DFT results

Task: estimate the r2SCAN+U+rVV10 result for Tl₃W₂Cl₉ (P6₃/mmc, No. 194).
Answer: energy above hull 0.0 meV/atom and density 5.91 g/cm³

Task: estimate the r2SCAN meta-GGA result for CaPt₂Ga₅ (Immm, No. 71).
Answer: shear modulus 38.1 GPa, Young's modulus 101 GPa, Poisson ratio 0.32, density 8.90 g/cm³, hydrostatic bulk modulus 91.9 GPa and universal anisotropy index 0.27

Task: estimate the r2SCAN+rVV10 shifted to the HSE06 gap result for BaAgTeF (P4/nmm, No. 129).
Answer: refractive index at 589 nm (across c) 2.69 and refractive index at 589 nm (along c) 2.57

Q: What does r2SCAN meta-GGA give for Na₂YHgF₈ (P-1, No. 2)?
A: The energy of formation is -2.91 eV/atom.